First-principles data

[PBE+D3(BJ)] Pb3GeSi3C5 in P3m1, point defect Bi(Pb) (site 1 of 3), 1 of 9 replaced (remark: doubtful: it includes the strain energy of another functional's geometry): substitution energy = 0.80 eV
[WC] Cd2Zn3O5 in Cm, point defect N(O) (site 2 of 5), 1 of 15 replaced (remark: doubtful: it includes the strain energy of another functional's geometry): substitution energy = 4.14 eV
[r²SCAN+rVV10] Al7P2As5 in R3m, point defect Sn(As) (site 4 of 5), 1 of 15 replaced (remark: doubtful: it includes the strain energy of another functional's geometry): substitution energy = 2.81 eV
[PBEsol] Hg2CuTi-type Mn2CoGe, point defect Mo(Mn) (next to 4 Co and 4 Mn), 1 of 16 replaced (remark: doubtful): substitution energy = 0.46 eV
[r2SCAN] Zr3Co2Ni2Si5 in Pmm2, point defect Fe(Co) (next to 6 Si and 2 Zr), 1 of 4 replaced: substitution energy = 0.67 eV
[PBEsol] Pb3SnSeTe3 in P4/mmm, point defect P(Se), 1 of 4 replaced: substitution energy = 1.54 eV
[SevenNet-l3i5 (machine-learned potential)] Pb2ZrTiO6 in P4mm, point defect F(O) (next to 1 Zr), 1 of 24 replaced: substitution energy = -0.90 eV
[optB88-vdW] TaWS4 in P-6m2, point defect Al(W), 1 of 4 replaced: substitution energy = 2.48 eV
[MACE-MPA-0+D3(BJ) (machine-learned potential)] monoclinic ZrO2, point defect Cl(O) (4-fold site), 1 of 16 replaced: substitution energy = 3.41 eV
[PBEsol] TaNbV2O10 in P4, point defect Cl(O) (site 4 of 4), 1 of 20 replaced: substitution energy = 2.12 eV
[r2SCAN] Li2PbGeS4 in I-42m, Al substituting for Ge, 1 in 4: substitution energy = -0.67 eV
[PBEsol] SnSi3C4 in P3m1, point defect Ge(Si) (site 2 of 3), 1 of 12 replaced: substitution energy = 1.14 eV
[rVV10] WMoTe4 in Cm, V substituting for W, 1 in 6: substitution energy = -0.59 eV
[MACE-MPA-0 (machine-learned potential)] Mg4TeSe3 in P-43m, point defect Sb(Se), 1 of 12 replaced: substitution energy = 2.46 eV
[PBEsol] HfTiSi2 in Pmn21, Al substituting for Si (next to 3 Hf, 2 Si and 4 Ti), 1 in 16: substitution energy = 0.96 eV
[r²SCAN+rVV10] GaSc3O6 in R-3, Cd substituting for Sc (site 1 of 2), 1 in 12 (remark: doubtful: it includes the strain energy of another functional's geometry): substitution energy = 8.66 eV